Computed values

Q: What does r2SCAN+rVV10 give for the band of the antisymmetric C-H stretch of CH3 bonded to N (one mode per cell) at the reacting site after the step N-Hf(NH2)(NEtMe)2* + NH3 → N-Hf(NH2)2(NEtMe)* + HNEtMe (earlier: Hf(NEtMe)4 binds at N-H and loses NEtMe as HNEtMe, then NH3 replaces the grafted group's NEtMe with NH2, releasing HNEtMe) on (0001) surface of β-Si3N4 bearing 6.0 NH2 and 6.0 NH per square nanometer (1.5 nm² cell) (remark: not checked against measurements; the product may have lower forms)?
A: The IR intensity per cell with the field normal to the surface is 2.0 km/mol.

Task: estimate the r2SCAN+rVV10 result for the band of the O-H stretch of hydrogen-bonded OH bonded to Si (one mode per cell) at the reacting site after the step Hf-O-H* + Hf(NMe2)4 → Hf-O-Hf(NMe2)3* + HNMe2 (earlier: HfCl4 binds at O-H and loses Cl as HCl, then H2O replaces the grafted group's Cl with OH, releasing HCl (three times)) on α-cristobalite SiO2(101) with 4.9 single silanols per nm² (1.6 nm² cell) (remark: not checked against measurements; the product may have lower forms).
Answer: IR intensity per cell with the field normal to the surface 1200 km/mol

Task: estimate the DFT (PBEsol) result for the band of the umbrella of CH3 bonded to Al (2 modes per cell) at the reacting site after the step O-H* + AlMe3 → O-AlMe2* + CH4 on amorphous InGaZnO4 with 6.9 OH/nm² (1.2 nm² cell) (remark: not checked against measurements; one small patch, and a learned potential made the glass; the product may have lower forms; rough, from few k-points).
Answer: infrared intensity per cell, sum of the two in-plane polarizations 67 km/mol

Task: estimate the rev-vdW-DF2 result for the band of the antisymmetric C-H stretch of CH3 bonded to C (mixed with the antisymmetric C-H stretch of CH3 bonded to N; 8 modes per cell) at the reacting site after the step Hf(NEtMe)4 → Hf(NEtMe)3* + NEtMe* on clean p(2×2)-reconstructed Si(100) surface with asymmetric dimers (1.2 nm² cell) (remark: not checked against measurements; the product may have lower forms).
Answer: IR intensity per cell with the field normal to the surface 31 km/mol

Task: estimate the rev-vdW-DF2 result for the band of the umbrella of CH3 bonded to Al and Ru (one mode per cell) at the reacting site after the step AlMe3 → AlMe2* + Me* on bare Ru(0001) surface (1.0 nm² cell) (remark: not checked against measurements; the product may have lower forms).
Answer: IR intensity per cell with the field normal to the surface 3.0 km/mol

Q: What does r2SCAN+rVV10 give for the band of the O-H stretch of OH bonded to Hf (one mode per cell) at the reacting site before the step O-H* + SiH3(NSi2H6) → O-SiH3* + disilazane on hydroxylated (-111) face of monoclinic-phase HfO2 with singly coordinated OH at 2.3 nm⁻² and bridging OH at 2.3 nm⁻² (1.3 nm² cell) (remark: not checked against measurements)?
A: The IR intensity per cell with the field normal to the surface is 13 km/mol.